Compound; Symmetry; Case; measured; Theory; Remark; E_surf [J/m2]
corundum vanadium sesquioxide; -; (0001) surface plane, thickness t = 7.1 Å; -; RPBE; doubtful: it includes the strain energy of another functional's geometry; 1.3
rhombohedral GeSi3C3Sn; R3m, rhombohedral; (11-20) surface plane, thickness t = 6.7 Å; -; SevenNet-0 (machine-learned potential); -; 0.8
orthorhombic ordered Hf0.5Zr0.5O2; Pmmn, orthorhombic; (100) surface plane, thickness t = 7.1 Å; -; PET-OMAD-S (machine-learned potential); -; 1.1
beta-iron monoboride; Pnma, orthorhombic; (001) surface plane, thickness t = 6.0 Å; -; MACE-MPA-0 (machine-learned potential); -; 2.8
trigonal Pt2Ga3; P-3m1, trigonal; (0001) surface plane, thickness t = 10.4 Å; -; WC; doubtful: it includes the strain energy of another functional's geometry; 1.2
L12 Fe3Ni; -; (111) surface plane, thickness t = 8.0 Å; -; vdW-DF; doubtful: it includes the strain energy of another functional's geometry; 1.9
orthorhombic ordered Hf0.5Ti0.5Si; Pmc21, orthorhombic; (010) surface plane, thickness t = 5.1 Å; -; GGA-PBE; -; 2.3
tetragonal AgFeAs; P4/nmm, tetragonal; (001) surface plane, thickness t = 12.2 Å; -; GGA-PBEsol; doubtful: it includes the strain energy of another functional's geometry; 0.8
trigonal GaBP2; P3m1, trigonal; (11-20) surface plane, thickness t = 7.0 Å; -; GGA-PBEsol; -; 0.6
tetragonal Ta3Mo3N4; P4mm, tetragonal; (110) surface plane, thickness t = 4.3 Å; -; GGA-PBEsol; -; 2.2
hexagonal manganese bismuth; P63/mmc, hexagonal; (10-10) surface plane, thickness t = 7.5 Å; -; WC; -; 0.9
monoclinic TiNbCu2; P2/m, monoclinic; (001) surface plane, thickness t = 8.8 Å; -; PET-OMat-S (machine-learned potential); -; 1.9
rhombohedral YZnPO; R-3m, rhombohedral; (11-20) surface plane, thickness t = 9.6 Å; -; MACE-MPA-0 (machine-learned potential); -; 0.9
CoNiSi2; Pmc21; (110) surface, 8.2 Å film; -; r²SCAN; doubtful: it includes the strain energy of another functional's geometry; 1.9
rhombohedral BaCP2; R-3m, rhombohedral; (10-10) surface plane, thickness t = 7.5 Å; -; GGA-PBE; doubtful: it includes the strain energy of another functional's geometry; 0.2
orthorhombic zirconia; Pca21, orthorhombic; (100) surface plane, thickness t = 5.3 Å; ZrO2 (amorphous): mean surface energy = 0.5 J/m² (surface in air, drop solution calorimetry); PET-OMAD-S (machine-learned potential); -; 1.3